formula & symmetry & functional & remark & result & measured \\
\hline
NiFeV4O12 & C2 & r²SCAN & - & largest atomic moment 3.45 μB; magnetisation 0.30 T; lead of parallel spins over the best other order 1 meV per magnetic atom & - \\
Cs3 Eu4 Mo8 O32 Yb1 & P1 & r²SCAN & the magnetic order is undecided & largest atomic moment 6.30 μB; magnetisation 0.38 T; size of the spin polarisation at Fermi level 100 %; lead of parallel spins over the best other order -1 meV per magnetic atom & - \\
Bi8 In4 Nb3 O28 Re1 & P1 & r²SCAN & the magnetic order is undecided & largest atomic moment 0.78 μB; magnetisation 0.04 T; lead of parallel spins over the best other order 0.0 meV per magnetic atom & - \\
Co1 Ge2 Sc1 & Pbam & r²SCAN & - & largest atomic moment 1.05 μB; magnetisation 0.04 T; size of the spin polarisation at Fermi level 5 %; lead of parallel spins over the best other order -10 meV per magnetic atom & - \\
LiMnI4 & P21/c & r2SCAN+rVV10 & - & largest atomic moment 4.01 μB; magnetisation 0.00 T; lead of parallel spins over the best other order -7 meV per magnetic atom & - \\
Ce3Cu4Ge4 & Immm & r²SCAN & the magnetic order is undecided & largest atomic moment 0.83 μB; magnetisation 0.00 T; size of the spin polarisation at Fermi level 0.00 % & - \\
Mg1 O2 V1 & R-3m & HSE & - & largest atomic moment 2.17 μB; magnetisation 0.00 T; lead of parallel spins over the best other order -271 meV per magnetic atom & - \\
Ga8 Lu1 O24 V7 & P-3m1 & r2SCAN+U & the magnetic order is undecided & largest atomic moment 1.62 μB; magnetisation 0.39 T; lead of parallel spins over the best other order 0.0 meV per magnetic atom & - \\
Ru2 Sc7 Te2 & Imm2 & r2SCAN+rVV10 & the magnetic order is undecided & largest atomic moment 0.37 μB; magnetisation 0.00 T; size of the spin polarisation at Fermi level 0.00 %; lead of parallel spins over the best other order -2 meV per magnetic atom & - \\
Ga3 Ir1 Ti2 & P63/mmc & r²SCAN & - & largest atomic moment 0.78 μB; magnetisation 0.25 T; size of the spin polarisation at Fermi level 55 %; lead of parallel spins over the best other order 18 meV per magnetic atom & - \\
Mg15 Mn1 O32 Si8 & R-3m & r2SCAN0 & the magnetic order is undecided & largest atomic moment 4.22 μB; magnetisation 0.11 T & - \\
Ge2 Ni1 Zr1 & P4/nmm & r²SCAN & the magnetic order is undecided & largest atomic moment 0.50 μB; magnetisation 0.11 T; size of the spin polarisation at Fermi level 13 %; lead of parallel spins over the best other order 0.6 meV per magnetic atom & - \\
ZrCoGe & Pnma & r²SCAN & - & largest atomic moment 1.19 μB; magnetisation 0.00 T; size of the spin polarisation at Fermi level 0.00 %; lead of parallel spins over the best other order -11 meV per magnetic atom & - \\
CrBe8Sn4Si3P16 & I-4 & r²SCAN & the magnetic order is undecided & largest atomic moment 2.15 μB; magnetisation 0.04 T & - \\
Mg1 O3 V1 & Pnma & r2SCAN+U & - & largest atomic moment 0.78 μB; magnetisation 0.00 T; lead of parallel spins over the best other order -13 meV per magnetic atom & - \\
FeNb2O6 & Pbcn & HSE & the magnetic order is undecided & largest atomic moment 3.49 μB; magnetisation 0.45 T; lead of parallel spins over the best other order 0.0 meV per magnetic atom & ordered moment = 3.87 μB (for Fe, 4.2 K) \\